DFT results

compound, space group, functional, result
VSn3S6Se2, C2, SevenNet-l3i5 (machine-learned potential), average volume per atom 24 A^3/atom
Cl5 Nb1 Rb2 Se1, "I4mm, no. 107", r2SCAN, average volume per atom 29 A^3/atom
Ge5 Rh10 Sn1, "Pm, no. 6", r2SCAN, E_form -0.5 eV atom⁻¹
Al1 Co1 Fe1, "I4mm, no. 107", PBEsol+DMFT, max. long-lived d moment (PM state) 1.552 μ_B; highest instantaneous on-site magnetic moment of the d electrons 2.175 μ_B